Compound & Space group & System & Method & Remark & Result \\
\hline
Fe0.5Rh1.5O3 & R-3c & random alloy & r2SCAN+U & - & volume per atom 10.5 Å³ per atom \\
SrZn2Sb2 & P-3m1 & O on Sb's site & HSE06 & - & charge-state transition level (1−/0) referenced to the VBM 0.01 eV; charge-state transition level (1−/0) under the CBM 0.36 eV \\
(40-1) Li2Nb4O11 surface & C2/m & top layer O, then Li (out of LiO), a half-occupied layer of Nb, 2 O, O (out of LiO) and Nb, from the bulk band edges & r2SCAN+rVV10 & - & ionization potential (IP) 7.53 eV \\
ordered Hf0.5Zr0.5O2 & Pc & substitutional F impurity at the O site paired with a substitutional La impurity at the Hf site, ordered mixed crystal & r2SCAN & - & charge-state transition level (0/1+) referenced to the VBM 0.02 eV; charge-state transition level (1−/0) referenced to the VBM 4.43 eV; charge-state transition level (2−/1−) referenced to the VBM 4.44 eV \\
Sr3YRhO6 & R-3c & - & r2SCAN & - & E_above_hull 0.0 meV atom⁻¹; cohesive energy 5.73 eV atom⁻¹; ρ_calc 5.85 g/cm³ \\
SrTiO3 & - & migration of the Cu interstitial, tetragonal, q=+1 & RPA+ on HSE06's orbitals & this method missed its lab check & migration barrier in all three dimensions 1.19 eV \\
Al(IO3)3 & P63 & (11-20) surface, ending in O over IO, half a plane of O, O, 2 I, half a plane of O, O, O and O & r2SCAN & - & γ_surf 0.57 J/m² \\
Cu2CdSnSeS3 & Cm & (010) surface, ending in CuS over CdSnSeS & r2SCAN & - & γ_surf 0.58 J/m² \\
CaGa2As2 & R-3m & substitutional Te impurity at the As site & HSE06 & - & charge-state transition level (0/1+) referenced to the VBM 0.39 eV; charge-state transition level (0/1+) under the CBM 0.01 eV \\
Al2CS & P-4m2 & substitutional Fe impurity at the Al site & HSE06 & - & charge-state transition level (0/1+) referenced to the VBM 0.42 eV; charge-state transition level (0/1+) under the CBM 0.77 eV \\
CuGa0.75Al0.25Te2 & I-42d & random alloy & r2SCAN+rVV10 & - & heat of formation -0.34 eV atom⁻¹ \\
(10-10) Ba2CaTe3 surface & P-3m1 & top layer Te (out of BaTe), then Ba (out of BaTe) and CaTe, from the bulk band edges & HSE06 & - & ionization potential (IP) 6.08 eV \\
Al3O3N & R-3m & Al vacancy, site 3a at 0 0 0 & r2SCAN with HSE06 band edges & further charges may be stable & unpaired electron number in the q = -2 state 1; unpaired electron number in the q = -3 state 0.00 \\
Fe4CoAl2 & R-3m & neutral Fe monovacancy, 6c site (0, 0, 0.43), under Fe-rich conditions & r2SCAN & - & E_f (unrelaxed) 1.43 eV; total magnetic moment change ΔM -1.7 μ_B \\
monoclinic HfO2 & - & substitutional Ba impurity at the Hf site paired with a substitutional Nb impurity at the Hf site & r2SCAN & the host may rearrange around Ba_Hf–Nb_Hf(+1) & charge-state transition level (1−/1+) referenced to the VBM 0.62 eV \\
ZnS & P3m1 & substitutional Cu impurity at the Zn site, 1b site (1/3, 2/3, 0.75) & r2SCAN with HSE06 band edges & further charges may be stable & ZPL position for electron capture by a center of charge 0 2.19 eV; relaxation energy E_rel (electron capture, initial charge 0) 0.23 eV; mean energy of the phonons coupled to electron capture by a center of charge 0 34 meV; lower-bound estimate of the Huang–Rhys parameter S for electron trapping in charge state 0 6.7; configuration-coordinate crossing-point barrier for electron capture by the 0 charge state 4.23 eV; emission peak energy for radiative electron capture in charge state 0 1.96 eV \\
(001) Ag6CrSiO8 surface & I41/amd & top layer a half-occupied layer of Ag, then 4 O & r2SCAN & - & average surface stress (fxx + fyy)/2 (positive in tension) -0.9 N/m \\
(100) Cs2Zn(N3)4 surface & Pca21 & top layer a half-occupied layer of N, then N, from the bulk band edges & r2SCAN & - & EA 1.60 eV \\
ordered In0.75Al0.25P & P-43m & substitutional Mg impurity at the In site, growth conditions giving the lowest defect formation energy & r2SCAN with HSE06 band edges & - & defect formation energy E^f for a mid-gap Fermi level 0.40 eV \\
wurtzite GaN & P63mc & Ca on Ga's site next to P on N's site & HSE06 & Ca_Ga–P_N(+5) can rearrange into a lower defect; Ca_Ga–P_N(+5) may not be converged; Ca_Ga–P_N can rearrange into a lower defect & metastable charge-state transition level (4+/5+) referenced to the VBM 0.74 eV; metastable charge-state transition level (4+/5+) under the CBM 2.46 eV \\
Cu2ZnGeTe3S & Cm & Te vacancy, site 2a at 0.61 0 0.2, in the growth that favours it most & r2SCAN+rVV10 with HSE06 band edges & further charges may be stable & defect formation energy E^f for a mid-gap Fermi level 1.65 eV \\
Al4SiC4 & P63mc & Si vacancy & r2SCAN with HSE06 band edges & - & unpaired electron number in the q = +2 state 0.00; unpaired electron number in the q = +1 state 1; unpaired electron number in the q = 0 state 0.00; unpaired electron number in the q = -2 state 0.00; unpaired electron number in the q = -3 state 1; unpaired electron number in the q = -4 state 0.00 \\
GeNb2Te4 & P21/c & substitutional F impurity at the Te site, at (0.44, 0.24, 0.12) on a 4e lattice site & r2SCAN+rVV10 with HSE06 band edges & - & charge-state transition level (1−/0) referenced to the VBM 0.12 eV; charge-state transition level (1−/0) under the CBM 0.12 eV \\
CuSc0.9Al0.1O2 & P63/mmc & random alloy & r2SCAN & - & heat of formation -2.55 eV atom⁻¹ \\